Computed values

crystal & method & remark & minimum energy thermochemically required for the reaction at 0 K [eV] \\
\hline
gas-phase ion-pair formation e⁻ + TiCpCl2 → TiCpCl⁺ + Cl⁻ + e⁻ & CCSD(T)//ωB97X-D3(BJ) & not checked against measurements & 7.81 \\
the gas-phase dissociative electron attachment e⁻ + SiPhF3 → SiF3 + Ph⁻ & PBE0-D3(BJ)//ωB97X-D3(BJ) & not checked against measurements & 3.62 \\
PbH(g) + e⁻ → Pb(g) + H⁻(g) & PBE0-D3(BJ)//ωB97X-D3(BJ) & not checked against measurements; an atom's spin-orbit lowering may be too small & 1.32 \\
Cl⁻ + MoCl$_2$Br⁺ ion-pair channel of gas-phase MoCl$_3$Br under electron impact & PBE0-D3(BJ)//ωB97X-D3(BJ) & not checked against measurements & 8.78 \\